DFT-PBEsol gives the band of the bend of SiH bonded to three Si (8 modes per cell) at the reacting site before the step Si-H* + SiCl4 → Si-SiCl3* + HCl on Si(100)-(2×1) with the dangling bond of each dimer atom saturated by H (A_cell = 1.2 nm²) (remark: not checked against measurements) an IR intensity per cell with the field normal to the surface of 0.6 km/mol.